{"compound": "ZrBrCl", "space_group": "P4/nmm", "method": "GGA-PBE", "average DOS within approximately ±0.2 eV of the Fermi level [states/eV per atom]": 1.595}
{"compound": "tetragonal K2TiWO6", "space_group": "#123", "method": "LDA", "average DOS within approximately ±0.2 eV of the Fermi level [states/eV per atom]": 0.082}
{"compound": "NaCl-type tin monoarsenide", "method": "GGA-PBE", "average DOS within approximately ±0.2 eV of the Fermi level [states/eV per atom]": 0.336, "mean Fermi velocity ⟨vF⟩ [10⁵ m/s]": 14.27, "polarization-averaged intraband plasma energy [eV]": 8.503, "direction-averaged resistivity scaling figure of merit (ρ0λ) [10⁻¹⁶ Ω m²]": 9.798}
{"compound": "tetragonal ZnNiPCl", "space_group": "#119", "system": "at 3 GPa", "method": "LDA", "average DOS within approximately ±0.2 eV of the Fermi level [states/eV per atom]": 0.552}
{"compound": "orthorhombic Ba2FeVO6", "space_group": "#25", "method": "GGA-PBE", "average DOS within approximately ±0.2 eV of the Fermi level [states/eV per atom]": 0.270, "spin polarisation near the Fermi level [%]": -37.08, "largest on-site spin moment [μ_B]": 3.300}
{"compound": "tetragonal TiLi", "space_group": "#129", "method": "GGA-PBEsol", "average DOS within approximately ±0.2 eV of the Fermi level [states/eV per atom]": 0.882, "polarization-averaged intraband plasma energy [eV]": 3.910, "intraband plasma frequency ωp (E ∥ ab) [eV]": 3.873, "free-carrier plasma energy in the c direction [eV]": 3.985, "direction-averaged resistivity scaling figure of merit (ρ0λ) [10⁻¹⁶ Ω m²]": 11.80, "resistivity–mean free path product in the basal plane [10⁻¹⁶ Ω m²]": 12.69}
{"compound": "trigonal Sn3Ge4C", "space_group": "#156", "method": "GGA-PBE", "remark": "doubtful", "average DOS within approximately ±0.2 eV of the Fermi level [states/eV per atom]": 0.125}
{"compound": "trigonal NbZrN2", "space_group": "#156", "method": "GGA-PBE", "average DOS within approximately ±0.2 eV of the Fermi level [states/eV per atom]": 0.710, "mean Fermi velocity ⟨vF⟩ [10⁵ m/s]": 2.874}
{"compound": "monoclinic Pd2Ni2GeSi3", "space_group": "#6", "system": "-3.6% biaxial strain in the (010) plane, other dimensions held", "method": "r²SCAN", "average DOS within approximately ±0.2 eV of the Fermi level [states/eV per atom]": 0.235}
{"compound": "rhombohedral Nb3Ta3PtAl", "space_group": "#146", "system": "+2.25% biaxial strain in the (0001) plane, other dimensions held", "method": "LAK", "average DOS within approximately ±0.2 eV of the Fermi level [states/eV per atom]": 1.093}
{"compound": "orthorhombic Cu6InBi", "space_group": "#25", "system": "+1.2% biaxial strain in the (001) plane", "method": "GGA-PBE", "average DOS within approximately ±0.2 eV of the Fermi level [states/eV per atom]": 0.299, "strain energy [meV atom⁻¹]": 1.354, "mean biaxial stress (tension positive) [GPa]": 1.272}
{"compound": "W3Mo4", "space_group": "Fmmm", "system": "+1.6% biaxial strain in the (001) plane", "method": "revTPSS", "average DOS within approximately ±0.2 eV of the Fermi level [states/eV per atom]": 0.552}
{"compound": "monoclinic Fe2Pt3Ni", "space_group": "#10", "system": "+3% shear strain between [001] and [010]", "method": "GGA-PBE", "average DOS within approximately ±0.2 eV of the Fermi level [states/eV per atom]": 0.959, "spin polarisation near the Fermi level [%]": -55.06, "largest on-site spin moment [μ_B]": 2.998, "strain energy [meV atom⁻¹]": 2.769, "shearing stress [GPa]": 2.127}
{"compound": "orthorhombic tin(IV) hydride", "space_group": "#63", "method": "TPSS", "average DOS within approximately ±0.2 eV of the Fermi level [states/eV per atom]": 0.149}
{"compound": "MnFeTe2", "system": "atomically thin sheet", "method": "GGA-PBEsol", "average DOS within approximately ±0.2 eV of the Fermi level [states/eV per atom]": 0.616, "spin polarisation near the Fermi level [%]": 51.33, "largest on-site spin moment [μ_B]": 2.081}
{"compound": "NaAg2", "space_group": "Fd-3m", "system": "at 2.5 GPa", "method": "r²SCAN", "average DOS within approximately ±0.2 eV of the Fermi level [states/eV per atom]": 0.263}
{"compound": "monoclinic SnPb8Si", "space_group": "#8", "method": "PBEsol+D3(BJ)", "average DOS within approximately ±0.2 eV of the Fermi level [states/eV per atom]": 0.215}
{"compound": "orthorhombic HfNiSi4", "space_group": "#38", "system": "at 4 GPa", "method": "WC", "remark": "doubtful: it relaxed to a cell whose proportions differ from the given one's by over 8%", "average DOS within approximately ±0.2 eV of the Fermi level [states/eV per atom]": 0.506}
{"compound": "orthorhombic Fe3Ni4Hg", "space_group": "#47", "method": "WC", "average DOS within approximately ±0.2 eV of the Fermi level [states/eV per atom]": 0.812, "spin polarisation near the Fermi level [%]": -54.95, "largest on-site spin moment [μ_B]": 2.785}
{"compound": "rock-salt lanthanum monoantimonide", "space_group": "#225", "method": "PBE+D3", "average DOS within approximately ±0.2 eV of the Fermi level [states/eV per atom]": 0.141}
{"compound": "tetragonal MgY2Ge2", "space_group": "#127", "method": "LDA (VWN)", "average DOS within approximately ±0.2 eV of the Fermi level [states/eV per atom]": 0.293}
{"compound": "HfZrCN", "space_group": "R3m", "method": "GGA-PBEsol", "average DOS within approximately ±0.2 eV of the Fermi level [states/eV per atom]": 0.239, "mean Fermi velocity ⟨vF⟩ [10⁵ m/s]": 8.546}
{"compound": "orthorhombic RuCo2Si6", "space_group": "#71", "method": "PW91", "average DOS within approximately ±0.2 eV of the Fermi level [states/eV per atom]": 0.488}
{"compound": "hexagonal Mn3Fe3Ge2", "space_group": "#187", "method": "GGA-PBE", "average DOS within approximately ±0.2 eV of the Fermi level [states/eV per atom]": 0.751, "spin polarisation near the Fermi level [%]": 19.74, "largest on-site spin moment [μ_B]": 1.880}